Calculated properties

When the gas-phase dissociative ionization e⁻ + P(NEt2)2(OH) → P(NEt2)(OH) + NEt2⁺ (rearranged) + 2 e⁻ is calculated with PBE0-D3(BJ)//ωB97X-D3(BJ) (remark: not checked against measurements), the thermodynamic threshold energy at 0 K is 8.02 eV.

When the gas-phase dissociative ionization e⁻ + Pt(MeCp)Me → Pt(MeCp)⁺ + CH3 + 2 e⁻ is calculated with CCSD(T)//ωB97X-D3(BJ) (remark: not checked against measurements; a ground state's spin is unsure), the thermodynamic threshold energy at 0 K is 9.65 eV.

We ran ωB97M-V//ωB97X-D3(BJ) on the gas-phase dissociative ionization e⁻ + SeCl(OtBu) → SeCl + OtBu⁺ (rearranged) + 2 e⁻ (remark: not checked against measurements) and found that its thermodynamic threshold energy at 0 K is 8.19 eV.

We ran CCSD(T)//ωB97X-D3(BJ) on the gas-phase dissociative ionization e⁻ + MoCl4(OMe) → MoCl4 + OCH3⁺ (rearranged) + 2 e⁻ (remark: not checked against measurements; some of this molecule's thresholds have a large triples correction) and found that its thermodynamic threshold energy at 0 K is 9.56 eV.

When the gas-phase dissociative electron attachment e⁻ + TiCl3(dmp) → TiCl3 + dmp⁻ (dmp: 3-dimethylaminopropyl) is calculated with PBE0-D3(BJ)//ωB97X-D3(BJ) (remark: not checked against measurements), the thermodynamic threshold energy at 0 K is 2.79 eV.

We ran PBE0-D3(BJ)//ωB97X-D3(BJ) on the gas-phase dissociative electron attachment e⁻ + Mg(NHMe)(NEtMe) → Mg(NEtMe)⁻ + NHMe (remark: not checked against measurements) and found that its thermodynamic threshold energy at 0 K is 1.89 eV.

When the gas-phase ion-pair formation e⁻ + Sc(OH)(OiPr)2 → Sc(OiPr)2⁺ + OH⁻ + e⁻ is calculated with ωB97M-V//ωB97X-D3(BJ) (remark: not checked against measurements), the thermodynamic threshold energy at 0 K is 9.21 eV.

When the gas-phase dissociative ionization e⁻ + ScEt2(OH) → ScEt2⁺ (rearranged) + OH + 2 e⁻ is calculated with B2GP-PLYP-D3(BJ)//ωB97X-D3(BJ) (remark: not checked against measurements), the thermodynamic threshold energy at 0 K is 11.01 eV.

We ran B2GP-PLYP-D3(BJ)//ωB97X-D3(BJ) on the gas-phase ion-pair formation e⁻ + Mo(CO)5(py) → Mo(CO)4(py)⁻ + CO⁺ + e⁻ (py: pyridine) (remark: not checked against measurements) and found that its thermodynamic threshold energy at 0 K is 14.50 eV.

When gas-phase DEA of TiCl3(hfac) releasing the hfac⁻ anion and neutral TiCl3 (hfac: hexafluoroacetylacetonato) is calculated with r2SCAN-D4//ωB97X-D3(BJ) (remark: not checked against measurements), the thermodynamic threshold energy at 0 K is 0.00 eV.

We ran r2SCAN-D4//ωB97X-D3(BJ) on the W(CO)4⁺ + pyridine + 2 e⁻ channel of gas-phase electron-impact ionization of W(CO)4(py) (py: pyridine) (remark: not checked against measurements) and found that its thermodynamic threshold energy at 0 K is 10.18 eV.

When the gas-phase dissociative ionization e⁻ + W(NtBu)2(NMe2)2 → W(NtBu)2(NMe2) + NMe2⁺ (rearranged) + 2 e⁻ is calculated with ωB97M-V//ωB97X-D3(BJ) (remark: not checked against measurements), the thermodynamic threshold energy at 0 K is 9.38 eV.

When the gas-phase dissociative ionization e⁻ + Hf(EtCp)(NMe2)2 → Hf(EtCp)(NMe2) + NMe2⁺ (rearranged) + 2 e⁻ is calculated with B2GP-PLYP-D3(BJ)//ωB97X-D3(BJ) (remark: not checked against measurements), the thermodynamic threshold energy at 0 K is 9.85 eV.

When the gas-phase dissociative ionization e⁻ + Si(OH)(OEt)2 → Si(OEt)2 + OH⁺ + 2 e⁻ is calculated with CCSD(T)//ωB97X-D3(BJ) (remark: not checked against measurements), the thermodynamic threshold energy at 0 K is 16.27 eV.

We ran r2SCAN-D4//ωB97X-D3(BJ) on the gas-phase dissociative ionization e⁻ + As(NH2)(NHtBu)2 → As(NH2)(NHtBu) + NHtBu⁺ (rearranged) + 2 e⁻ (remark: not checked against measurements) and found that its thermodynamic threshold energy at 0 K is 7.55 eV.

When the gas-phase dissociative ionization e⁻ + Sn(hmds)(OH) → Sn(OH)⁺ + hmds + 2 e⁻ (hmds: bis(trimethylsilyl)amido) is calculated with ωB97M-V//ωB97X-D3(BJ) (remark: not checked against measurements), the thermodynamic threshold energy at 0 K is 10.20 eV.

We ran CCSD(T)//ωB97X-D3(BJ) on the gas-phase dissociative ionization e⁻ + SnMe2(tBu) → SnMe(tBu) + CH3⁺ + 2 e⁻ (remark: not checked against measurements) and found that its thermodynamic threshold energy at 0 K is 11.52 eV.

When the gas-phase dissociative ionization e⁻ + MoO2H(iPr-amd) → Mo(O)H(iPr-amd)⁺ + O + 2 e⁻ (iPr-amd: N,N'-diisopropylacetamidinato) is calculated with ωB97M-V//ωB97X-D3(BJ) (remark: not checked against measurements), the thermodynamic threshold energy at 0 K is 12.68 eV.

When the gas-phase dissociative ionization e⁻ + GaCl2(NMe2) → GaCl2 + NMe2⁺ (rearranged) + 2 e⁻ is calculated with B2GP-PLYP-D3(BJ)//ωB97X-D3(BJ) (remark: not checked against measurements), the thermodynamic threshold energy at 0 K is 8.98 eV.

We ran CCSD(T)//ωB97X-D3(BJ) on the gas-phase dissociative electron attachment e⁻ + Ge(OH)(Me-amd) → Ge(Me-amd)⁻ (rearranged) + OH (Me-amd: N,N'-dimethylacetamidinato) (remark: not checked against measurements) and found that its thermodynamic threshold energy at 0 K is 4.11 eV.

We ran ωB97M-V//ωB97X-D3(BJ) on the gas-phase ion-pair formation e⁻ + Pt(CO)2(NCMe) → Pt(CO)2⁻ + MeCN⁺ + e⁻ (NCMe: acetonitrile) (remark: not checked against measurements) and found that its thermodynamic threshold energy at 0 K is 11.47 eV.

When the gas-phase dissociative ionization e⁻ + GaMe3(py) → GaMe2(py)⁺ + CH3 + 2 e⁻ (py: pyridine) is calculated with r2SCAN-D4//ωB97X-D3(BJ) (remark: not checked against measurements), the thermodynamic threshold energy at 0 K is 7.65 eV.

We ran r2SCAN-D4//ωB97X-D3(BJ) on elimination of neutral CO from Mo(CO)(NH3) upon dissociative electron attachment in the gas phase, leaving Mo(NH3)⁻ as loosely associated pieces (remark: not checked against measurements) and found that its thermodynamic threshold energy at 0 K is 1.27 eV.

When the gas-phase dissociative ionization e⁻ + NbF5(SMe2) → NbF4(SMe2) + F⁺ + 2 e⁻ is calculated with r2SCAN-D4//ωB97X-D3(BJ) (remark: not checked against measurements), the thermodynamic threshold energy at 0 K is 23.14 eV.